Computed values

crystal & system & functional & remark & core-level Ga 2p binding-energy shift (relative to its element's mean in the defect-free film) [eV] \\
\hline
non-crystalline InGaZnO$_{4}$ & Ga atom (neighbours O at 1.83, 1.84 and 1.84 Å; H at 1.71 Å; nearest metal Ga at 3.06 Å; 1.71 Å from the defect) at an O vacancy holding two H (charge +2; as one H on metal and a hydroxyl; the missing O was bonded to 2 Ga and 1 Zn; nearest metals Ga at 1.8 Å, Ga at 1.9 Å, Zn at 2.5 Å, Zn at 3.9 Å and Ga at 3.9 Å) & LAK ΔSCF on r²SCAN geometries & not checked against measurements; a learned potential made the glass; without the cell's charged background, about 0.2 eV higher per unit of positive charge & 0.67 \\